First-principles data

Calculations on C6* (chain) → 2 CCC* on Rh(211) (chain-C6: a chain of bare carbon atoms) with rev-vdW-DF2 yield a C–C separation in the transition state of the bond undergoing scission of 2.23 angstrom, a modulus of the imaginary harmonic frequency of the transition structure on a rigid slab of 425 cm-1, a net adsorbate charge at the transition state from Bader analysis of -1.48 e and a ZPE difference between transition state and initial state of -0.06 eV. With rev-vdW-DF2, we obtain for the step with initial state cyclo[C(CH3)(O)CHCHCHCH]* and final state CH3C(O)CHCHCHCH* on Ir (211) a C–C separation in the transition state of the bond undergoing scission of 2.08 angstrom, a modulus of the imaginary harmonic frequency of the transition structure on a rigid slab of 426 cm-1, a net adsorbate charge at the transition state from Bader analysis of -0.49 e and a ZPE difference between transition state and initial state of -0.09 eV. Calculations on scission of surface-bound CCHCHCHC into surface-bound CHCHC and CHC on Ru(10-11) with rev-vdW-DF2 yield a C–C separation in the transition state of the bond undergoing scission of 1.99 angstrom, a modulus of the imaginary harmonic frequency of the transition structure on a rigid slab of 461 cm-1, a net adsorbate charge at the transition state from Bader analysis of -1.31 e and a ZPE difference between transition state and initial state of -0.10 eV. With rev-vdW-DF2, we obtain for the surface reaction cyclo[C(CCH)CCHCHCHCH](ads) → cyclo[C(C)CCHCHCHCH](ads) + CH(ads) on Mo(110) a C–C separation in the transition state of the bond undergoing scission of 2.04 angstrom, a modulus of the imaginary harmonic frequency of the transition structure on a rigid slab of 356 cm-1, a net adsorbate charge at the transition state from Bader analysis of -2.54 e and a ZPE difference between transition state and initial state of -0.08 eV.